Calculated properties

Calculations on C1b NiMnSb(1 1 0) (6.3 Å film) with PBE yield a mean nearest-neighbour distance of 2.504 Å, a film thickness measured between the outermost atomic centers of 4.404 Å and a minimum nearest-neighbour distance of 2.420 Å.

With PBE, we obtain for the (110) surface of GeSiO4 (I41md) (4.4 Å film) a mean nearest-neighbour distance of 1.753 Å, a film thickness measured between the outermost atomic centers of 4.066 Å and a minimum nearest-neighbour distance of 1.713 Å.

With PBE, we obtain for ordered Sc0.5Al0.5N(11-20) (No. 166) (7.6 Å film) a mean nearest-neighbour distance of 2.022 Å, a film thickness measured between the outermost atomic centers of 6.193 Å and a minimum nearest-neighbour distance of 1.947 Å.

Calculations on TaVO5(0 1 0) (No. 11) (7.4 Å film) with PBEsol yield a mean nearest-neighbour distance of 1.775 Å, a film thickness measured between the outermost atomic centers of 6.296 Å and a minimum nearest-neighbour distance of 1.613 Å.

Calculations on a (100)-cut slab of MgAg3 (about 8 Å thick, with Cd for the outermost Mg) with PBEsol yield a mean nearest-neighbour distance of 2.853 Å, a height difference Δz between the highest and lowest atoms of 6.248 Å and a distance from a substituent to the closest unsubstituted atom of the slab of 2.903 Å.

With PBE, we obtain for orthorhombic NiGe(0 0 1) (5.8 Å film) a mean nearest-neighbour distance of 2.353 Å, a film thickness measured between the outermost atomic centers of 4.579 Å and a minimum nearest-neighbour distance of 2.336 Å.

Calculations on MoGeSi(1 1 0) (No. 12) (9.0 Å film) with PBEsol yield a mean nearest-neighbour distance of 2.554 Å, a film thickness measured between the outermost atomic centers of 7.929 Å and a minimum nearest-neighbour distance of 2.510 Å.

With PBEsol, we obtain for MnZnO2(11-20) (No. 187) (7.1 Å film) (remark: not the ground state) a mean nearest-neighbour distance of 1.996 Å, a film thickness measured between the outermost atomic centers of 5.411 Å and a minimum nearest-neighbour distance of 1.948 Å.

With PBE, we obtain for ZrTa2C3(0 0 1) (No. 71) (9.6 Å film) a mean nearest-neighbour distance of 2.212 Å, a film thickness measured between the outermost atomic centers of 8.128 Å and a minimum nearest-neighbour distance of 2.125 Å.

With PBE, we obtain for the (010) surface of HgZn3S4 (Cm) (7.9 Å film) a mean nearest-neighbour distance of 2.327 Å, a film thickness measured between the outermost atomic centers of 6.525 Å and a minimum nearest-neighbour distance of 2.267 Å.

Calculations on CdZn2SSe2(0 1 0) (No. 8) (4.1 Å film) with PBE yield a mean nearest-neighbour distance of 2.362 Å, a film thickness measured between the outermost atomic centers of 2.583 Å and a minimum nearest-neighbour distance of 2.265 Å.

With PBEsol, we obtain for RuRh(11-20) (No. 187) (5.4 Å film) a mean nearest-neighbour distance of 2.550 Å, a film thickness measured between the outermost atomic centers of 3.952 Å and a minimum nearest-neighbour distance of 2.531 Å.

With PBEsol, we obtain for ordered Cd0.5Hg0.5Se0.5Te0.5(11-20) (No. 160) (4.5 Å film) a mean nearest-neighbour distance of 2.626 Å, a film thickness measured between the outermost atomic centers of 2.954 Å and a minimum nearest-neighbour distance of 2.579 Å.

With PBEsol, we obtain for GeSi2N4(0 1 0) (No. 11) (5.9 Å film) a mean nearest-neighbour distance of 1.692 Å, a film thickness measured between the outermost atomic centers of 4.953 Å and a minimum nearest-neighbour distance of 1.613 Å.

With PBEsol, we obtain for GaNbO4(1 0 0) (No. 119) (7.6 Å film) a mean nearest-neighbour distance of 1.886 Å, a film thickness measured between the outermost atomic centers of 6.110 Å and a minimum nearest-neighbour distance of 1.775 Å.

Calculations on the (001) surface of rock-salt ScP (Fm-3m) (15.8 Å film) with PBEsol yield a mean nearest-neighbour distance of 2.600 Å, a film thickness measured between the outermost atomic centers of 13.30 Å and a minimum nearest-neighbour distance of 2.547 Å.

With PBEsol, we obtain for InAl2P2As(11-20) (No. 156) (4.0 Å film) a mean nearest-neighbour distance of 2.359 Å, a film thickness measured between the outermost atomic centers of 2.630 Å and a minimum nearest-neighbour distance of 2.300 Å.

With PBE, we obtain for hcp Ag(0001) (7.2 Å film) a mean nearest-neighbour distance of 2.916 Å, a film thickness measured between the outermost atomic centers of 4.751 Å and a minimum nearest-neighbour distance of 2.916 Å.

Calculations on the (10-10) surface of NiAs-type SnCu (P63/mmc) (14.6 Å film) with PBE yield a mean nearest-neighbour distance of 2.608 Å, a film thickness measured between the outermost atomic centers of 12.89 Å and a minimum nearest-neighbour distance of 2.505 Å.

Calculations on a sheet of Janus PtSSe (P3m1) (2 layers) with PBE+D3(BJ) yield a mean nearest-neighbour distance of 2.448 Å, a height difference Δz between the highest and lowest atoms of 7.413 Å and an average spacing between neighboring layers of 4.860 Å.

With PBEsol, we obtain for HfZrCN(11-20) (No. 160) (6.5 Å film) a mean nearest-neighbour distance of 2.132 Å, a film thickness measured between the outermost atomic centers of 4.800 Å and a minimum nearest-neighbour distance of 2.097 Å.

With PBEsol, we obtain for the (11-20) surface of AgAl (P-6m2) (5.8 Å film) a mean nearest-neighbour distance of 2.632 Å, a film thickness measured between the outermost atomic centers of 4.051 Å and a minimum nearest-neighbour distance of 2.627 Å.

Calculations on AgCu2Sn(0 0 1) (No. 63) (8.8 Å film) with PBEsol yield a mean nearest-neighbour distance of 2.678 Å, a film thickness measured between the outermost atomic centers of 6.883 Å and a minimum nearest-neighbour distance of 2.663 Å.

With PBE, we obtain for AuGaAl(1 1 0) (No. 216) (8.6 Å film) a mean nearest-neighbour distance of 2.649 Å, a film thickness measured between the outermost atomic centers of 7.060 Å and a minimum nearest-neighbour distance of 2.606 Å.

With PBE+D3(BJ), we obtain for a 2D slab of 6R-TaS2 (2 layers) a mean nearest-neighbour distance of 2.467 Å, a height difference Δz between the highest and lowest atoms of 8.964 Å and an average spacing between neighboring layers of 5.854 Å.

Calculations on HfSnO4(0 1 0) (No. 11) (5.2 Å film) with PBEsol yield a mean nearest-neighbour distance of 2.019 Å, a film thickness measured between the outermost atomic centers of 4.396 Å and a minimum nearest-neighbour distance of 1.964 Å.

Calculations on Cd2PI(11-20) (No. 156) (6.5 Å film) with PBEsol yield a mean nearest-neighbour distance of 2.557 Å, a film thickness measured between the outermost atomic centers of 4.841 Å and a minimum nearest-neighbour distance of 2.424 Å.

With PBEsol, we obtain for a (0001)-cut slab of Sb (about 15 Å thick, with As for the outermost Sb) a mean nearest-neighbour distance of 2.864 Å, a height difference Δz between the highest and lowest atoms of 12.17 Å and a distance from a substituent to the closest unsubstituted atom of the slab of 2.803 Å.

Calculations on BAlN2(11-20) (No. 156) (4.3 Å film) with PBEsol yield a mean nearest-neighbour distance of 1.576 Å, a film thickness measured between the outermost atomic centers of 3.074 Å and a minimum nearest-neighbour distance of 1.430 Å.

Calculations on W(1 1 0) (9.0 Å film) with PBE yield a mean nearest-neighbour distance of 2.695 Å, a film thickness measured between the outermost atomic centers of 6.617 Å and a minimum nearest-neighbour distance of 2.695 Å.

With PBE, we obtain for the (010) surface of InS (Pnnm) (5.3 Å film) a mean nearest-neighbour distance of 2.651 Å, a film thickness measured between the outermost atomic centers of 2.747 Å and a minimum nearest-neighbour distance of 2.651 Å.

Calculations on MnS(1 1 0) (No. 225) (5.1 Å film) with LDA yield a mean nearest-neighbour distance of 2.267 Å, a film thickness measured between the outermost atomic centers of 3.249 Å and a minimum nearest-neighbour distance of 2.186 Å.